{"compound": "In2 S1 Se5 Y2", "space_group": "#8", "method": "r²SCAN+D3(BJ)", "electron band mass [m_0]": 0.19}
{"compound": "Hf1 Mg1 Pd2", "space_group": "#225", "method": "PET-OMAD-S (machine-learned potential)", "mean atomic volume [A^3/atom]": 16.7}
{"compound": "Cd2 Mg1 S1 Te2", "space_group": "#8", "method": "r²SCAN", "remark": "doubtful", "reciprocal of the direction-averaged inverse hole effective mass [m_0]": 0.341}
{"compound": "SrCuSn3", "space_group": "I4mm", "method": "PBEsol", "density of states N(E) averaged over approximately E_F ± 0.2 eV [states/eV per atom]": 0.303, "G_VRH [GPa]": 18.74, "VRH-averaged elastic modulus E [GPa]": 50.65, "c11 [GPa]": 77.04, "c12 [GPa]": 53.40, "c13 [GPa]": 40.23}
{"compound": "CoMg", "space_group": "Pm-3m", "method": "r²SCAN", "remark": "without LO-TO splitting", "maximum zone-center phonon frequency (no LO-TO splitting) [cm-1]": 287}
{"compound": "Ca4LaB3O10", "space_group": "Cm", "system": "at 5 GPa", "method": "evGW0@r²SCAN", "calculated minimum direct band gap [eV]": 7.166}
{"compound": "K1 Na1 O5 S2", "space_group": "#11", "method": "rMGGAC", "electron band mass [m_0]": 2.01}
{"compound": "YScIn2N4", "space_group": "C2/m", "system": "+2.4% biaxial strain in the (001) plane", "method": "r²SCAN", "static relative permittivity": 78.7}
{"compound": "In2 S1 Sn1", "space_group": "#122", "method": "BEEF-vdW", "highest Γ-point phonon frequency of the simulation cell [cm-1]": 195.7}
{"compound": "CdHfAs2", "space_group": "R-3m", "method": "LDA", "remark": "doubtful: it includes the strain energy of another functional's geometry", "E_f [eV atom⁻¹]": -0.37}
{"compound": "Al1 Pt1 Sr2", "space_group": "#160", "method": "MACE-MPA-0 (machine-learned potential)", "E_f [eV atom⁻¹]": -0.66}
{"compound": "RbNa2NbO4", "space_group": "I-42m", "method": "DD-r²SCANH", "calculated band gap [eV]": 7.78}